First-principles data

Q: What does B3LYP-D4/C-PCM give for the second intermediate in the aqueous cleavage of the Si-Si bond of Si(OH)2-Si on an edge of a ten-atom cage cut from silicon and capped with H, as on a (100) face (a cluster model of silicon) by water (helped by H3PO4) (3 further explicit waters, etchant at 1 mol/L, associative path; at this point: with the bond broken and a new group on the center)?
A: The distance between the central Si and the leaving Si is 4.247 Å.

Q: What does r2SCAN give for a Zn atom (bonded to 4 O; 3.72 Å from the defect) at an O vacancy holding one H (charge -1; as H on metal; the missing O was bonded to 2 In and 1 Zn; nearest metals Zn at 1.9 Å, In at 2.1 Å, In at 2.2 Å, Zn at 2.6 Å and Zn at 2.9 Å) in a-InZnO (In:Zn = 1:3) (remark: not checked against measurements; a learned potential made the glass; it may ionize in a larger cell; metals trap two of the electrons, and in HSE06 such forms are almost never as stable as charge +1; without the cell's charged background, about 0.2 eV higher per unit of positive charge; with the core hole its sign may differ)?
A: The Zn 1s binding energy shift in the initial-state approximation, relative to the Zn mean in the pristine film is 0.22 eV and the initial-state chemical shift of the Zn 1s XPS binding energy from the same atom's defect-free value is -0.08 eV.

Task: estimate the HSE06 on r2SCAN geometries result for an O atom (bonded to 3 In and 1 Zn; 1.78 Å from the defect) at interstitial H (charge -1; as a hydroxyl; nearest metals Zn at 2.4 Å, In at 2.6 Å, In at 2.7 Å, Zn at 2.8 Å and In at 2.9 Å) in a-InZnO (In:Zn = 2:1) (remark: such values missed their lab check; a learned potential made the glass; it may ionize in a larger cell; metals trap two of the electrons, and in HSE06 such forms are almost never as stable as charge +1; includes a lasting rearrangement of the glass).
Answer: C_Q(¹⁷O) 1.80 MHz

Task: estimate the binary-encounter-Bethe (BEB) theory on G0W0 levels//ωB97X-D3(BJ) result for gaseous InH (name: indium monohydride) (remark: not checked against measurements).
Answer: kiz (Maxwellian, Te = 2 eV) 6.7e-16 m³/s, kiz (Maxwellian, Te = 3 eV) 3.4e-15 m³/s, kiz (Maxwellian, Te = 5 eV) 1.5e-14 m³/s and kiz (Maxwellian, Te = 10 eV) 5.4e-14 m³/s

Q: What does rev-vdW-DF2 give for an ordered monolayer of the carboxylic acid C5H10O2 (R-COOH → RCOO* + H*, R = butyl, H* on a surface anion) on bare GaN(10-10) (2.43 molecules per nm², 2 per cell)?
A: The N_gauche in the tails is 0 per cell, the mean molecule–substrate bond count is 2 per molecule and the mean O_ads–Ga_surf bond length is 1.99 Å.

Task: estimate the transition-state theory with Eckart tunneling on PBE0-D3(BJ)//ωB97X-D3(BJ) result for the gas-phase protolysis Sc(acac)3 + HCl → Sc(acac)2Cl + Hacac (Hacac: acetylacetone (enol), acac: acetylacetonate) (remark: the same calculation in ωB97M-V missed its lab check on rates).
Answer: log10 of the high-pressure-limit rate constant (cm³ molecule⁻¹ s⁻¹) at 100 °C -14.6, log10 of the high-pressure-limit rate constant (cm³ molecule⁻¹ s⁻¹) at 200 °C -14.6, log10 of the high-pressure-limit rate constant (cm³ molecule⁻¹ s⁻¹) at 300 °C -14.5 and log10 of the high-pressure-limit rate constant (cm³ molecule⁻¹ s⁻¹) at 400 °C -14.4

Task: estimate the r2SCAN result for an O atom (bonded to 2 In and 2 Zn; 3.70 Å from the defect) at an O vacancy (charge +2; the missing O was bonded to 3 In and 1 Zn; nearest metals Zn at 2.1 Å, In at 2.2 Å, In at 2.4 Å, In at 2.6 Å and In at 3.5 Å) in non-crystalline In–Ga–Zn oxide with [In]:[Ga]:[Zn] = 2:1:3 (remark: not checked against measurements; a learned potential made the glass; includes a lasting rearrangement of the glass; without the cell's charged background, about 0.2 eV higher per unit of positive charge; with the core hole its sign may differ).
Answer: O 1s binding energy shift in the initial-state approximation, relative to the O mean in the pristine film 0.30 eV and initial-state chemical shift of the O 1s XPS binding energy from the same atom's defect-free value 0.14 eV

Task: estimate the ωB97M-V//r2SCAN+rVV10 result for HBr on clean anatase TiO₂(001) (non-dissociative adsorption, θ = 0.78 nm⁻²) (remark: not checked against measurements; the real surface's reconstruction is left out; the surface is metastable, as it has a lower form; at best metastable, as a reacted form is lower in r2SCAN+rVV10; a bond of the surface opens).
Answer: energy of adsorption, negative when adsorption is favorable -0.52 eV

Task: estimate the r2SCAN result for C at the metal/ceramic-type coincidence boundary joining Cu(111) to the Si-terminated (111) face of 3C-SiC (most favourable interstitial site, a single solute atom per 0.72 nm², 13:9 in-plane cell ratio, misoriented by 13.9°, SiC strained -1.4%/-1.4%) (remark: not checked against measurements; an idealized interface, with no sites tried inside the SiC).
Answer: energy change on moving the solute from an interstitial site in bulk Cu to the segregation site -0.48 eV

Task: estimate the RPBE result for a near-interface Ge dangling bond backed by three Ge, Al₂O₃ on Ge(001) (0.6 Å into the Ge from interface 2, the lower (001) face of Ge against Al2O3, total charge 0, reaction: among the atoms of Ge• + HCl, a step that breaks O-Al, Al-Cl, O-H and Al-Cl and forms Ge-Cl, Ge-H and Al-O) (remark: one path at one site in one model; a more direct path may be much lower; more than one step, with one saddle converged; not checked against measurements).
Answer: relative energy of the transition state (zero: separated neutral dangling bond and HCl gas molecule) 2.46 eV

Task: estimate the r2SCAN + one-dimensional multiphonon theory with HSE06 coupling result for the vacancy-P pair (V_Si–P_Si) in 4H-carborundum (space group P6₃mc) (hk configuration on Si sites, total magnetic moment 2 μ_B for q = -1 and 1 μ_B for q = -2) (remark: the carrier moves to other atoms on the way, and a lower barrier may exist; such values missed their lab check badly, and real capture can be far faster).
Answer: direct non-radiative multiphonon capture cross-section for electrons at room temperature, defect initially in charge state -1 1.1e-20 cm²

Task: estimate the PBEsol result for rutile-phase TiO₂ containing 2 Sc and 1 Mo in place of Ti atoms per 16 formula units (lowest-energy configuration in the search, zero-stress geometry, symmetry Cm, a ≤ b along the parent rutile axes) (remark: the same calculation in PBEsol on the r2SCAN+rVV10 structure missed its lab check; the rutile cell can't hold a distortion that may lower it; functionals give different space groups).
Answer: optical relative permittivity parallel to a 6.87, electronic dielectric constant ε∞ along b 6.87 and high-frequency dielectric constant along c 8.10

Q: What does CCSD(T)//ωB97X-D3(BJ) give for the gas-phase ion-pair formation e⁻ + AlMe2(acac) → AlMe2⁺ + acac⁻ + e⁻ (acac: acetylacetonato) (remark: not checked against measurements)?
A: The 0 K thermochemical threshold energy is 9.37 eV.

Task: estimate the HSE06 result for an O atom (bonded to 1 Si at 1.59 Å and 1 Hf at 2.08 Å with an angle of 131°; 2.5 Å from the defect's centre; 0.5 Å into the amorphous SiO2 from the interface) at interstitial H (charge -1; 0.4 Å into the amorphous SiO2 from the interface) in a stack of a-HfO₂/a-SiO₂ stack (remark: one small model of the interface; includes a wider rearrangement of the stack).
Answer: net charge on O from ground-state IAO population analysis -0.91 e

Q: What does r2SCAN on HSE06 geometries give for S on N's site next to a vacancy of Al in wurtzite AlN (space group P63mc) (charge 0, spin 1, about Cs symmetry, nucleus: S with 3 Al at 2.25 Å, part of the defect, 2.98 Å from the atom with the most spin) (remark: the isotropic part lacks core polarization)?
A: The isotropic hyperfine parameter a for ³³S is 26.3 MHz and the ³³S axial hyperfine coupling constant b (where A∥ = a + 2b) is 3.15 MHz.

Q: What does PBEsol ΔSCF on HSE06 geometries give for a Ge atom (bonded to 1 Si at 2.43 Å and 2 Ge at 2.46 to 2.61 Å; 2.0 Å from the defect's centre; 4.9 Å into the Si0.5Ge0.5 from the interface) at a Si vacancy (charge -1; spin moment 1 μB; 3.5 Å into the Si0.5Ge0.5 from the interface) in a stack of fully strained Si₀.₅Ge₀.₅ epilayer on (001)-oriented silicon (remark: atoms' shifts narrowly missed their lab check; one small model of the interface)?
A: The initial-state component of the Ge 2p binding-energy shift, referenced to the average peak position inside the pristine Si₀.₅Ge₀.₅ is -0.08 eV.